r2SCAN gives Ir4RhW (space group #65) a reflectivity (450 nm) of 67 %, a reflectivity (550 nm) of 69 %, a reflectivity (633 nm) of 70 % and a reflectivity (650 nm) of 70 %.

r2SCAN gives Ni2PPt (space group #63) a reflectivity (450 nm) of 45 %, a reflectivity (550 nm) of 50 %, a reflectivity (633 nm) of 56 % and a reflectivity (650 nm) of 57 %.

r2SCAN gives Ir2Si (space group #62) a reflectivity (450 nm) of 51 %, a reflectivity (550 nm) of 54 %, a reflectivity (633 nm) of 55 % and a reflectivity (650 nm) of 55 %.

r2SCAN predicts that Rh8Y3Zn (space group #160) has a reflectivity (450 nm) of 60 %, a reflectivity (550 nm) of 68 %, a reflectivity (633 nm) of 68 % and a reflectivity (650 nm) of 68 %.

r2SCAN predicts that CoFe5Rh2 (space group #139) has a reflectivity (450 nm) of 58 %, a reflectivity (550 nm) of 56 %, a reflectivity (633 nm) of 53 % and a reflectivity (650 nm) of 53 %.

r2SCAN predicts that BiNTi2 (space group #194) has a reflectivity (450 nm) of 53 %, a reflectivity (550 nm) of 51 %, a reflectivity (633 nm) of 57 % and a reflectivity (650 nm) of 58 %.

r2SCAN gives CoRhW2 (space group #123) a reflectivity (450 nm) of 56 %, a reflectivity (550 nm) of 61 %, a reflectivity (633 nm) of 61 % and a reflectivity (650 nm) of 61 %.

r2SCAN predicts that Sr2MgNiSn6 (space group P-3m1) has a reflectivity (450 nm) of 60 %, a reflectivity (550 nm) of 58 %, a reflectivity (633 nm) of 62 % and a reflectivity (650 nm) of 62 %.